Calculated properties

- Zn2Hg2Se2TeS (R3m, no. 160): r2SCAN+D3(BJ) stiffness matrix element C44 16.61 GPa, ω_max(Γ) of the simulation cell 276.9 cm^-1, ν_VRH 0.350, vL (polycrystal) 3.474 km/s, polycrystalline shear wave velocity 1.669 km/s, θD from the mean sound velocity 188.1 K
- gamma′-AlPt3(111) surface, d_slab = 4.5 Å: PBE (remark: doubtful: it includes the strain energy of another functional's geometry) surface energy per unit area 1.76 J m⁻²
- InB3N2P2 (P21/m, no. 11): PET-MAD-S 1.6+D3(BJ) (machine-learned potential) V/N 14.0 Å3/atom
- tetragonal zirconia(100) surface, d_slab = 5.4 Å: PBEsol surface energy per unit area 1.78 J m⁻² [lab value: ZrO2 (tetragonal, P42/nmc): mean surface energy 0.9 J/m² (powder, nanostructure, surface enthalpy, nanocrystalline, area from XRD crystallite size, oxide melt solution calorimetry)]